1. gaseous Ba(EtCp)2: PBE0-D3(BJ) shortest Ba-C distance (centre to ligand) 2.894 Å, longest Ba-C distance (centre to ligand) 2.950 Å, intrinsic atomic orbital charge on the central Ba 1.91 e, Bader charge on the central Ba 1.44 e